Q: What does r2SCAN+SOC give for the (10-10) surface of rhombohedral Ag2 Al1 Y4 Zn1 in R-3m (film 4.4 angstroms in thickness) (remark: doubtful: it includes the strain energy of another functional's geometry)?
A: The surface formation energy is 1.21 J/m2.

Task: estimate the PET-OMat-S (machine-learned potential) result for a neutral Nb vacancy (next to 4 Mo and 4 Nb) in Nb3Mo in P4/mmm (32-atom cell, Mo-rich).
Answer: formation energy 3.32 eV

Q: What does OFR2 give for Sr incorporated on the K sublattice (Sr(K)) (site 3 of 3) in monoclinic K3 Nb2 O9 Ta1 in Pm (site fraction 1/6)?
A: The computed maximum bandgap in the neighbourhood of the Fermi energy is 1.592 eV and the computed E_gap (HOMO-LUMO) is 0.000 eV.

Task: estimate the rev-vdW-DF2 result for a neutral Sr-on-Ca antisite in SrCaAuSi3 in Fmmm (24-atom cell).
Answer: mean density of states in a window of roughly ±0.4 eV centred on EF 0.214 states/eV per atom

Task: estimate the PBEsol result for orthorhombic Au1 O3 Ra2 in Immm.
Answer: mean density of states in a window of roughly ±0.2 eV centred on EF 0.074 states/eV per atom, GH 33.77 GPa, polycrystalline Young's modulus (Hill) 88.93 GPa, ν (Hill average) 0.317, polycrystalline longitudinal sound velocity 3.547 km s⁻¹ and transverse elastic wave velocity in the polycrystal 1.836 km s⁻¹

Task: estimate the rMS-RPBEl result for the (010) surface of InAl4As2Sb3 in Cm (4.3 Å film) (remark: doubtful: it includes the strain energy of another functional's geometry).
Answer: surface formation energy 0.41 J/m2

Task: estimate the r2SCAN result for monoclinic Ge5 S3 Se3 in Cm (remark: doubtful: it includes the strain energy of another functional's geometry).
Answer: enthalpy of formation -0.15 eV/atom

Task: estimate the LDA result for a (111) film of N1 Ni6 Pd2 (film thickness ~8 Å, plane indexed on the ordered lattice, Cu replacing the outermost Ni atoms).
Answer: mean density of states in a window of roughly ±0.2 eV centred on EF 1.155 states/eV per atom and maximum spin magnetic moment on a single atom 0.004 Bohr magnetons

Q: What does r2SCAN+SOC give for the (001) surface of tetragonal Rh2 W1 in I41/amd (film 22.9 angstroms in thickness)?
A: The surface formation energy is 3.32 J/m2.

Task: estimate the r2SCAN result for monoclinic Hg1 In4 Te3 in P2/c.
Answer: unit-cell edge length a 7.673 Å, b 8.799 Å, c-axis length 7.540 Å, volumetric mass density 7.199 g/cm3, average nearest-neighbor distance 3.071 Å and cell angle beta (conventional cell) 109.1 deg

Task: estimate the PBEsol result for trigonal Rh2 Ru1 Zr3 in P-3m1 (remark: without LO-TO splitting).
Answer: highest phonon wavenumber at q = 0 (without LO–TO splitting) 192 1/cm

Q: What does r2SCAN give for the (001) surface of tetragonal C1 N4 Nb1 Ti4 in I4/mmm (film 10.6 angstroms in thickness)?
A: The average nearest-neighbor distance is 2.083 Å, the film thickness measured between the outermost atomic centers is 8.675 Å and the shortest nearest-neighbor distance is 1.981 Å.

Task: estimate the PBEsol result for the (110) surface of cubic Al1 Ir1 Li1 Nb1 in F-43m (film 6.5 angstroms in thickness).
Answer: E_vac − EF 3.79 eV

Q: What does HSE06 give for tetragonal Ag1 Br4 Cs2 Li1 in P4mm?
A: The enthalpy of formation is -1.56 eV/atom.

Q: What does PBEsol give for a (100) film of Co2 Mo1 Pt1 (~7 Å thick)?
A: The mean density of states in a window of roughly ±0.2 eV centred on EF is 1.268 states/eV per atom, the spin polarization ratio near the Fermi energy is -29.12 % and the maximum spin magnetic moment on a single atom is 1.181 Bohr magnetons.

Task: estimate the LDA result for Ga incorporated on the Hf sublattice (Ga(Hf)) in rock-salt HfN (site fraction 1/16) (remark: doubtful: it includes the strain energy of another functional's geometry).
Answer: substitution energy 4.51 eV